Task: estimate the optB88-vdW//r²SCAN+rVV10 result for the reaction [C4H9S]* + GaCl3 → Cl* + [C4H9S]GaCl2 at a full inhibitor layer of butanethiol (bound by BuSH → C4H9S* + ½ H2; 5.6 per nm²) on TiN (100), bare (1.78 nm² cell) (remark: not checked against measurements; other bonds change too; the reference layer relaxed to a lower form).
Answer: reaction energy between isolated reactants and isolated products 0.88 eV

Task: estimate the HSE06-D3(BJ)//r²SCAN+rVV10 result for HfCl4 adsorbed on β-Si3N4(0001) with 6.0 Cl and 6.0 NH per nm² (1.50 nm² cell) (remark: not checked against measurements).
Answer: adsorption energy of the intact molecule, negative when bound -0.46 eV

Task: estimate the transition-state theory on r²SCAN+rVV10 result for the reaction O-H* + HfCl4 → O-HfCl3* + HCl on aminated monoclinic HfO2(001), with 3.8 bridging NH2 and 3.8 bridging OH per nm² (1.06 nm² cell, gas at 10 Pa) (remark: this method missed its lab check on sticking probabilities; the slab has a lower form).
Answer: log10 of the site-normalized net reaction rate in s⁻¹ at 150 °C, with competing channels neglected 0.2, log10 of the site-normalized net reaction rate in s⁻¹ at 250 °C, with competing channels neglected 2.6, log10 of the site-normalized net reaction rate in s⁻¹ at 350 °C, with competing channels neglected 3.8 and log10 of the site-normalized net reaction rate in s⁻¹ at 450 °C, with competing channels neglected 4.0

Task: estimate the RPBE//r²SCAN+rVV10 result for the reaction HfCp2Me2 → Hf(C5H5)2Me* + Me* (HfCp2Me2 = bis(cyclopentadienyl)dimethylhafnium) on clean Mo(110) (1.12 nm² cell) (remark: not checked against measurements; other bonds change too).
Answer: E(adsorbed products) − E(separated reactants) 0.50 eV

Q: What does transition-state theory on rev-vdW-DF2//r²SCAN+rVV10 give for the reaction O-[C3H9Si]* + MoCl5 → O-MoCl4* + [C3H9Si]Cl at a full inhibitor layer of (dimethylamino)trimethylsilane (bound by SiMe3(NMe2) + H* → SiC3H9* + C2H7N; 3.3 per nm²) on Si<sub>0.5</sub>Ge<sub>0.5</sub>(100) with Si–Ge dimers each carrying OH on the Si and H on the Ge, the OH alternating sides along the row (1.22 nm² cell, gas at 10 Pa) (remark: not checked against measurements; a higher saddle may lie on the way; an electron may have moved between the precursor and the surface; from a constrained structure, not a true saddle; one random arrangement of the alloy; with estimated vibrations)?
A: The log10 of the site-normalized net reaction rate in s⁻¹ at 250 °C, with competing channels neglected is -31.1, the log10 of the site-normalized net reaction rate in s⁻¹ at 400 °C, with competing channels neglected is -24.1 and the log10 of the site-normalized net reaction rate in s⁻¹ at 550 °C, with competing channels neglected is -19.7.

Q: What does r²SCAN+rVV10 give for tetraisopropoxohafnium adsorbed on a full inhibitor layer of acetic acid (bound by AcOH → C2H3O2* + ½ H2; 6.7 per nm²), less one molecule per cell, on clean Cu(111) (1.48 nm² cell)?
A: The nearest-neighbour distance from the molecule's Hf to inhibitor H is 3.29 Å, the z(Hf, precursor) − z(top heavy atom, undisturbed layer) is 3.3 Å and the net QTAIM (Bader) charge of the adsorbed species is 0.01 e.

Task: estimate the transition-state theory on rev-vdW-DF2//r²SCAN+rVV10 (no better than guessing on published processes) result for the initial uptake of tetrakis(ethylmethylamido)hafnium with no inhibitor on bare Cu(111) versus α-cristobalite SiO2(101) with 4.9 NH2 per nm² (precursor at 10 Pa) (remark: this method missed its lab check on sticking probabilities; first steps on ideal surfaces, not a film's selectivity; the slab has a lower form; this approach missed its lab check on selectivity; uptake on Cu(111) may be too high).
Answer: log10 of the uptake rate on Cu(111) over that on aminated cristobalite (150 °C) 5.6, log10 of the uptake rate on Cu(111) over that on aminated cristobalite (250 °C) 5.9 and log10 of the uptake rate on Cu(111) over that on aminated cristobalite (350 °C) 5.3

Q: What does rev-vdW-DF2//r²SCAN+rVV10 give for the reaction AlCl3 → AlCl2* + Cl* at a full inhibitor layer of butanethiol (bound by BuSH → C4H9S* + ½ H2; 6.1 per nm²), less one molecule per cell, on bare W(110) (1.48 nm² cell) (remark: not checked against measurements; the inhibitors move aside, over an unknown barrier; the reference layer relaxed to a lower form)?
A: The E(adsorbed products) − E(separated reactants) is -1.55 eV.

Task: estimate the r²SCAN+rVV10 result for the reaction O-H* + Mo(NtBu)2(NMe2)2 → O-Mo(NtBu)(NHtBu)(NMe2)2* (Mo(NtBu)2(NMe2)2 = bis(tert-butylimido)bis(dimethylamido)molybdenum) on wurtzite CoO(0001) with 5.7 bridging OH per nm² (a model of cobalt's native oxide) (1.40 nm² cell).
Answer: newly formed H-N bond length in the product 1.02 Å and newly formed Mo-O bond length in the product 1.98 Å

Q: What does transition-state theory on HSE06-D3(BJ)//r²SCAN+rVV10 give for the reaction Ru(C6H6)* + H2 → RuH(C6H6·H)* on hydroxylated monoclinic ZrO2(-111), with 4.5 bridging OH per nm², carrying the product of Ru(C6H6)(chd) → Ru(C6H6)* + chd (1.33 nm² cell, gas at 10 Pa) (remark: not checked against measurements; a lower path may exist; the path runs on past a lower product; the product can fall back, so it assumes a further step that takes 1 s; with estimated vibrations)?
A: The log10 of the site-normalized net reaction rate in s⁻¹ at 150 °C, with competing channels neglected is -7.6, the log10 of the site-normalized net reaction rate in s⁻¹ at 250 °C, with competing channels neglected is -8.3, the log10 of the site-normalized net reaction rate in s⁻¹ at 350 °C, with competing channels neglected is -8.8 and the log10 of the site-normalized net reaction rate in s⁻¹ at 450 °C, with competing channels neglected is -9.1.

Q: What does transition-state theory on r²SCAN+rVV10 give for the reaction Ru(tmm)(CO)3 → Ru(tmm)(CO)2* + CO (Ru(tmm)(CO)3 = tricarbonyl(trimethylenemethane)ruthenium) at a full inhibitor layer of octylphosphonic acid (bound by OctPO3H2 + OH* → PC8H18O3* + H2O; 4.1 per nm²), less one molecule per cell, on amorphous SiO<sub>2</sub> with 4.1 OH/nm² (1.45 nm² cell, gas at 10 Pa) (remark: not checked against measurements; a higher saddle may lie on the way; from a constrained structure, not a true saddle; one patch of a glass that a learned potential made; the reference layer relaxed to a lower form; the separated products may be too high; the slab has a lower form; with estimated vibrations)?
A: The log10 of the site-normalized net reaction rate in s⁻¹ at 150 °C, with competing channels neglected is -23.8, the log10 of the site-normalized net reaction rate in s⁻¹ at 250 °C, with competing channels neglected is -19.6 and the log10 of the site-normalized net reaction rate in s⁻¹ at 350 °C, with competing channels neglected is -16.7.

Q: What does RPBE//r²SCAN+rVV10 give for the reaction C4H9S* → C4H9* + S* at a full inhibitor layer of butanethiol (bound by BuSH → C4H9S* + H*; 5.1 per nm²) on clean C54-TiSi<sub>2</sub>(001) (1.57 nm² cell) (remark: r2SCAN+rVV10 missed its lab check on layers' densities and losses; the products may lie far above their lowest places; the slab has a lower form)?
A: The reaction energy ΔE, products in the adsorbed state is 0.52 eV.

Q: What does transition-state theory on optB88-vdW//r²SCAN+rVV10 give for H2 adsorbed on amorphous TiO<sub>2</sub> with 4.1 OH/nm² after ruthenocene reacts as O-H* + RuCp2 → O-Ru(C<sub>5</sub>H<sub>5</sub>)* + CpH (1.46 nm² cell, gas at 10 Pa) (remark: not checked against measurements; includes a rearrangement of the surface; one patch of a glass that a learned potential made)?
A: The log10 θ<sub>mol</sub>,eq (fractional, non-reactive) at 250 °C is -8.1.

Q: What does r²SCAN+rVV10 give for MoO2Cl2 adsorbed on a full inhibitor layer of butanoic acid (bound by nPrCOOH + OH* → C4H7O2* + H2O; 4.5 per nm²), less one molecule per cell, on amorphous Al<sub>2</sub>O<sub>3</sub> with 7.2 OH/nm² (1.11 nm² cell) (remark: one patch of a glass that a learned potential made; the reference layer relaxed to a lower form; the slab has a lower form)?
A: The shortest O–H distance between the molecule and the surface (O in the molecule, H in the surface) is 1.80 Å, the nearest-neighbour distance from the molecule's Mo to inhibitor O is 2.10 Å, the z(Mo, precursor) − z(top heavy atom, undisturbed layer) is -1.5 Å and the net QTAIM (Bader) charge of the adsorbed species is -0.15 e.

Task: estimate the r²SCAN+rVV10 result for the reaction Ru(acac)2(CO)2 → Ru(acac)2(CO)* + CO* (Ru(acac)2(CO)2 = bis(acetylacetonato)dicarbonylruthenium) on bare Pt(111) (1.67 nm² cell) (remark: this method missed its lab check on barriers).
Answer: TS energy relative to separated reactants -2.26 eV

Task: estimate the optB88-vdW//r²SCAN+rVV10 result for MoO2Cl2 adsorbed on a full inhibitor layer of pyridine (bound by pyridine → C5H4N* + H*; 2.0 per nm²) on amorphous MoO3 with 4.1 OH per nm² (a model of molybdenum's native oxide) (1.46 nm² cell) (remark: not checked against measurements; a structure isn't fully relaxed; its electronic state is in doubt; one patch of a glass that a learned potential made).
Answer: adsorption energy of the intact molecule, negative when bound -1.80 eV

Task: estimate the transition-state theory on r²SCAN+rVV10 result for the reaction Ru(EtCp)2 → C14H17Ru* + H* (by C-H scission, on the surface's metal atoms; Ru(EtCp)2 = bis(ethylcyclopentadienyl)ruthenium) at a full inhibitor layer of (dimethylamino)trimethylsilane (bound by SiMe3(NMe2) → SiC5H14N* + ½ H2; 2.0 per nm²), less one molecule per cell, on bare tetragonal W<sub>2</sub>N(001) in the β-Mo<sub>2</sub>N structure (1.46 nm² cell, gas at 10 Pa) (remark: not checked against measurements; an unconfirmed saddle; assumes that the H is carried off; its electronic state is in doubt; the slab has a lower form; with estimated vibrations).
Answer: log10 of the site-normalized net reaction rate in s⁻¹ at 150 °C, with competing channels neglected 4.2, log10 of the site-normalized net reaction rate in s⁻¹ at 250 °C, with competing channels neglected 4.1 and log10 of the site-normalized net reaction rate in s⁻¹ at 350 °C, with competing channels neglected 3.9

Q: What does r²SCAN+rVV10 give for (2,4-dimethylpentadienyl)(ethylcyclopentadienyl)ruthenium adsorbed on clean Co(0001) (0.84 nm² cell) (remark: a lower, reacted state exists)?
A: The shortest H–Co distance between the molecule and the surface (H in the molecule, Co in the surface) is 2.11 Å, the maximum relative elongation of the molecule's Ru–C bonds on adsorption is 3 % and the net QTAIM (Bader) charge of the adsorbed species is 0.00 e.

Task: estimate the ωB97M-V//r²SCAN+rVV10 result for the reaction [C6H6N]* + Ru(EtCp)2 → EtCp* + [C6H6N]Ru(EtCp) (Ru(EtCp)2 = bis(ethylcyclopentadienyl)ruthenium) at a full inhibitor layer of aniline (bound by aniline + OH* → C6H6N* + H2O; 3.3 per nm²), less one molecule per cell, on (0001) facet of hexagonal La<sub>2</sub>O<sub>3</sub> bearing 10.0 hydroxyl (OH) groups per square nanometer (1.20 nm² cell) (remark: not checked against measurements; from a constrained structure, not a true saddle; the constraint may raise the top; the slab has a lower form; the surface has many forms, and lower ones may exist; the true top may be higher).
Answer: TS energy relative to separated reactants 3.32 eV and reaction barrier from the adsorbed state 4.46 eV

Task: estimate the r²SCAN+rVV10 result for the reaction [C5H14NSi]* + Ru(tmm)(CO)3 → [C5H14NSi]Ru(tmm)(CO)2* + CO (Ru(tmm)(CO)3 = tricarbonyl(trimethylenemethane)ruthenium) at a full inhibitor layer of (dimethylamino)trimethylsilane (bound by SiMe3(NMe2) → SiC5H14N* + H*; 2.7 per nm²), less one molecule per cell, on bare CoSi2(111), ending in a Si-Co-Si trilayer (1.10 nm² cell) (remark: not checked against measurements; from a constrained structure, not a true saddle).
Answer: TS energy relative to separated reactants 2.22 eV and reaction barrier from the adsorbed state 2.92 eV

Task: estimate the transition-state theory on HSE06-D3(BJ)//r²SCAN+rVV10 result for the reaction C6H11O* + H* → C6H12O at a full inhibitor layer of 3-hexyne (bound by hexyne + H* → C6H11*; 2.7 per nm²) on a-WO<sub>3</sub> with 4.1 OH/nm² (W native oxide model) (1.46 nm² cell) (remark: r2SCAN+rVV10 missed its lab check on layers' densities and losses; one patch of a glass that a learned potential made; the loss may only thin the layer).
Answer: log10 of the site-normalized net reaction rate in s⁻¹ at 150 °C, with competing channels neglected -9.1, log10 of the site-normalized net reaction rate in s⁻¹ at 250 °C, with competing channels neglected -4.9, log10 of the site-normalized net reaction rate in s⁻¹ at 350 °C, with competing channels neglected -2.1 and log10 of the site-normalized net reaction rate in s⁻¹ at 450 °C, with competing channels neglected -0.1

Task: estimate the HSE06-D3(BJ)//r²SCAN+rVV10 result for the reaction MoOCl(μ-O)* + H2 → MoHCl(OH)(μ-O)* on Si(100)-(2×1), with one H on each dimer atom, carrying the product of Si-H* + MoO2Cl2 → Si-MoO2Cl* + HCl (with one of its O inserted into a bond of the surface) (1.18 nm² cell) (remark: not checked against measurements; a structure isn't fully relaxed; the path runs on past a lower product; the path was followed in a higher electronic state; the precursor's own reaction is doubtful).
Answer: E(adsorbed products) − E(separated reactants) -0.37 eV

Q: What does transition-state theory on r²SCAN+rVV10 give for 3-hexyne adsorbed on bare cubic TaN(100), distorted (1.54 nm² cell) (remark: not checked against measurements; a structure isn't fully relaxed; the ideal slab's distortion is peculiar to this cell)?
A: The activation energy for molecular desorption from the Arrhenius equation at 250 °C is 2.41 eV, the log10 of the pre-exponential for desorption of the adsorbed molecule without reaction, in s⁻¹, at 250 °C is 18.2, the common logarithm of k<sub>des</sub> in s⁻¹ for the molecularly adsorbed species leaving intact at 150 °C is -10.6, the common logarithm of k<sub>des</sub> in s⁻¹ for the molecularly adsorbed species leaving intact at 250 °C is -5.0, the common logarithm of k<sub>des</sub> in s⁻¹ for the molecularly adsorbed species leaving intact at 350 °C is -1.3 and the common logarithm of k<sub>des</sub> in s⁻¹ for the molecularly adsorbed species leaving intact at 450 °C is 1.3.

Task: estimate the transition-state theory on rev-vdW-DF2//r²SCAN+rVV10 (no better than guessing on published processes) result for the initial uptake of bis(ethylbenzene)molybdenum with no inhibitor on bare Mo(110) versus bare amorphous Al2O3 (precursor at 10 Pa) (remark: this method missed its lab check on sticking probabilities; first steps on ideal surfaces, not a film's selectivity; one patch of a glass that a learned potential made; this approach missed its lab check on selectivity; uptake on Mo(110) may be too high; uptake on bare Al2O3 is rough).
Answer: common logarithm of the uptake-rate ratio Mo(110)/bare Al<sub>2</sub>O<sub>3</sub> at 250 °C 6.9 and common logarithm of the uptake-rate ratio Mo(110)/bare Al<sub>2</sub>O<sub>3</sub> at 350 °C 7.1